formula; case; theory; remark; substrate work function before coating [eV]
bare NiAl(110); ordered monolayer of the amine C8H19N (R-NH2 → RNH2*, R = octyl), 3.46 molecules per nm², 2 per cell; optB88-vdW on rev-vdW-DF2 geometries; "not checked against measurements; noisy by about 0.05 eV"; 4.89
pristine Al(111); ordered monolayer of the carboxylic acid C12H24O3 (R-COOH → RCOO* + ½ H2, R = 11-hydroxyundecyl), 4.84 molecules per nm², 1 per cell; BEEF-vdW on rev-vdW-DF2 geometries; not checked against measurements; 4.32
clean β-Mo₂N (001) surface; ordered monolayer of the phosphonic acid C6H7O3P (R-PO(OH)2 → RPO3H* + ½ H2, R = phenyl), 3.69 molecules per nm², 2 per cell; optB88-vdW on rev-vdW-DF2 geometries; "not checked against measurements; r2SCAN+rVV10's magnetism here may be an artefact; noisy by about 0.05 eV"; 4.15
bare Ir(111); ordered monolayer of the carboxylic acid C13H23F3O2 (R-COOH → RCOO* + ½ H2, R = 12,12,12-trifluorododecyl), 3.14 molecules per nm², 1 per cell; BEEF-vdW on rev-vdW-DF2 geometries; not checked against measurements; 5.72
pristine Ta(110); ordered monolayer of the carboxylic acid C7HF5O2 (R-COOH → RCOO* + ½ H2, R = pentafluorophenyl), 3.26 molecules per nm², 2 per cell; rev-vdW-DF2; not checked against measurements; 4.97
bare Au(111); ordered monolayer of the carboxylic acid C13H10O2 (R-COOH → RCOO* + ½ H2, R = biphenyl-4-yl), 3.43 molecules per nm², 1 per cell; optB88-vdW on rev-vdW-DF2 geometries; "not checked against measurements; noisy by about 0.05 eV; without the herringbone reconstruction"; 5.49
pristine Nb(110); ordered monolayer of the thiol C6H6S (R-SH → RS* + ½ H2, R = phenyl), 5.21 molecules per nm², 2 per cell; optB88-vdW on rev-vdW-DF2 geometries; "not checked against measurements; noisy by about 0.05 eV"; 4.71
pristine RuAl(110); ordered monolayer of the phosphonic acid C12H11O3P (R-PO(OH)2 → RPO3H* + ½ H2, R = biphenyl-4-yl), 3.19 molecules per nm², 2 per cell; optB88-vdW on rev-vdW-DF2 geometries; "not checked against measurements; r2SCAN+rVV10's magnetism here may be an artefact; noisy by about 0.05 eV"; 4.92
pristine Ni(111); ordered monolayer of the alkyne C8H6 (R-C≡CH → RCC* + ½ H2, R = phenyl), 3.85 molecules per nm², 2 per cell; optB88-vdW on rev-vdW-DF2 geometries; "not checked against measurements; noisy by about 0.05 eV"; 5.38
pristine Pt(111); ordered monolayer of the alkyne C6H10 (R-C≡CH → RCC* + ½ H2, R = butyl), 4.28 molecules per nm², 2 per cell; r²SCAN+rVV10 on rev-vdW-DF2 geometries; not checked against measurements; 5.84
pristine Cu(110); ordered monolayer of the carboxylic acid C7H6O2 (R-COOH → RCOO* + ½ H2, R = phenyl), 3.19 molecules per nm², 2 per cell; r²SCAN+rVV10 on rev-vdW-DF2 geometries; not checked against measurements; 4.56
bare Co(0001); ordered monolayer of the carboxylic acid C13H23F3O2 (R-COOH → RCOO* + ½ H2, R = 12,12,12-trifluorododecyl), 4.76 molecules per nm², 1 per cell; optB88-vdW on rev-vdW-DF2 geometries; "not checked against measurements; noisy by about 0.05 eV"; 5.24
pristine Ti(0001); ordered monolayer of the carboxylic acid C11H5F17O2 (R-COOH → RCOO* + ½ H2, R = 1H,1H,2H,2H-perfluorodecyl), 3.37 molecules per nm², 1 per cell; BEEF-vdW on rev-vdW-DF2 geometries; "not checked against measurements; r2SCAN+rVV10's magnetism here may be an artefact"; 4.53
pristine Ag(111); ordered monolayer of the phosphonic acid C6H2F5O3P (R-PO(OH)2 → RPO3H* + ½ H2, R = pentafluorophenyl), 2.78 molecules per nm², 1 per cell; optB88-vdW on rev-vdW-DF2 geometries; "not checked against measurements; noisy by about 0.05 eV"; 4.79
bare CoSi2(111), ending in a Si-Co-Si trilayer; ordered monolayer of the amine C6H7N (R-NH2 → RNH2*, R = phenyl), 3.28 molecules per nm², 2 per cell; r²SCAN+rVV10 on rev-vdW-DF2 geometries; not checked against measurements; 5.34